Calculated properties

PBEsol on r2SCAN geometries predicts that Mn in solid solution in cubic AlOs [No. 221] (rich limits from the elemental reference phases or the onset of spontaneous vacancy formation, neglecting secondary compound phases) (remark: the same calculation in r2SCAN missed its lab check; this route is in doubt) has an equilibrium activation energy for diffusion by the Os vacancy mechanism, relative to its most stable site (Os-rich limit) of 4.56 eV and an equilibrium activation energy Q for diffusion via Os vacancies in the Al-rich limit, measured from its lowest-energy site of 3.63 eV. RPBE on rescaled r2SCAN geometries gives a freestanding [001]-oriented nanowire, 0.43 nm in diameter, of orthorhombic palladium monosilicide [No. 62] (wire stoichiometry Pd3Si3, 6 atoms in the 1D unit cell, temperature 300 K, axial current flow) (remark: not checked against measurements; partly reconstructed from the ideal cut) a ballistic-limit conductance (chemical potential shift Δμ = -0.2 eV) of 0.0390 G₀, a ballistic-limit conductance (chemical potential shift Δμ = -0.1 eV) of 0.0008 G₀, a ballistic-limit conductance (chemical potential shift Δμ = +0.1 eV) of 0.0012 G₀ and a ballistic-limit conductance (chemical potential shift Δμ = +0.2 eV) of 0.0567 G₀. HSE predicts that Tc on Ga's site in β-Ga2O3 [C2/m] (charge +2, spin 1, on the Ga site with 6 O at a mean 2.00 Å, about C1 symmetry, nucleus: Ga with 4 O at 1.82 to 1.87 Å, 3.39 Å from the atom with the most spin) has a ⁶⁹Ga quadrupole coupling constant of 21.1 MHz, an EFG asymmetry parameter η of 0.03, a Voronoi atomic spin population ρ of 0.006 electrons, a Ns↑ − Ns↓ in the atom's PAW sphere of 0.002 electrons, a site-projected net spin of p character (PAW sphere) of 0.004 electrons and a d-projected spin magnetization within the atom's PAW sphere of 0.002 electrons. r2SCAN+rVV10 predicts that the reaction HCl(g) → HCl(surface, split or whole) on initially bare Cu2O(111), after adsorbing 9.7 HCl per nm² (1.24 nm² cell) (remark: not checked against measurements; a rebuilt layer, which a real surface needn't reach) has an avg. reaction energy, zero to current coverage of -1.42 eV and an average ΔE of reaction over the coverage range from 7.3 per nm² to the present coverage of -1.00 eV. r²SCAN predicts that ordered Nb-for-Ti substitution (1 per 8 Ti sites) in titanium nitride [No. 225] (neutral Ti7NbN8 cell of symmetry Fm-3m, in tension along [100], other stresses relaxed) has a lateral strain normal to both the tensile axis and [010] at 13.6% elongation of -1.9 %, a lateral strain normal to both the tensile axis and [010] at 15% elongation of -2.2 % and a lateral strain normal to both the tensile axis and [010] at 17.5% elongation of -2.5 %. GGA-PBEsol predicts that diffusion of the Si vacancy along the Σ9 (221)[1-10] symmetric tilt grain boundary in fluorite CoSi2 (remark: not checked against measurements) has a point-defect segregation energy from bulk CoSi2 (negative if exothermic) of -1.46 eV. harmonic transition-state theory on r2SCAN+rVV10//rev-vdW-DF2 predicts that the reaction SiH2I* → SiHI* + H* on Sc/Si-terminated ScSi(010) (axes c < a < b) (remark: the same calculation in rev-vdW-DF2 missed its lab check on barriers; a bond is so stretched that an adsorbate may be little more than its pieces; the barrier may be far too high, as the path may not begin at the reactant's lowest pose; only an estimate, as no saddle converged; a reactant or product has no intact minimum) has a base-10 logarithm of the forward reaction rate constant in s⁻¹ at 200 °C of 10.0, a base-10 logarithm of the forward reaction rate constant in s⁻¹ at 300 °C of 10.5 and a base-10 logarithm of the forward reaction rate constant in s⁻¹ at 400 °C of 10.9. PBE0-D3(BJ)/SMD//B3LYP-D4 with 12 explicit outer waters gives the reaction [Cd(H2PO4)(H2O)5]⁺ + H2PO4⁻ ⇌ [Cd(H2PO4)2(H2O)4] + H2O in water (ligand, in any protonation state: phosphate) (remark: the same calculation in ωB97M-V/SMD missed its lab check; the method's mean absolute error on like measurements is 3.3 log units) a log₁₀ K_bind (25 °C) of 0.1. r2SCAN ΔSCF predicts that an In atom (neighbours O at 2.13, 2.13, 2.16, 2.19, 2.23 and 2.24 Å; nearest metal Zn at 2.95 Å) in amorphous In-Ga-Zn oxide (In:Ga:Zn = 5:1:6) (defect-free, quenched sample 6) (remark: not checked against measurements; a learned potential made the glass) has a ΔEB(In 3d) with respect to the pristine-film In average of -0.33 eV. HSE06 on r2SCAN+rVV10 geometries gives a bilayer of GaSe-type In2SeTe (Se-In-In-Te from the bottom) in AbbA CaaC stacking (stacking notation starts at the bottom, capitals mark anions) (remark: not checked against measurements) a calculated electronic band gap of 1.52 eV. LAK ΔSCF on r2SCAN geometries gives an O atom (of a hydroxyl; neighbours Ga at 1.86 Å (which has 4 O), Ga at 2.00 Å (5 O); H at 0.979 Å; 0.98 Å from the defect) at interstitial H (charge -1; as a hydroxyl; nearest metals Ga at 2.4 Å, Ga at 2.6 Å, Ga at 2.9 Å, Zn at 3.0 Å and Ga at 3.1 Å) in amorphous GaZnO_x (Ga/Zn = 2/1) (remark: a learned potential made the glass; metals trap two of the electrons; without the cell's charged background, about 0.2 eV higher per unit of positive charge) a ΔEB(O 1s) with respect to the pristine-film O average of 1.75 eV. r2SCAN+rVV10 gives Sc-doped polar orthorhombic HfO2 (Pca2₁) with Sc on 12.5% of cation sites and charge-compensating vacancies on 3.12% of O sites (biaxially strained (0%) (001) film, one Hf28Sc4O62 special quasi-random supercell, monodomain state, direction 1 the long axis and direction 3 the polar axis, with P measured from fluorite) (remark: not checked against measurements) an elastic constant C44 of 82 GPa, an elastic constant C55 of 75 GPa and an elastic constant C66 of 113 GPa.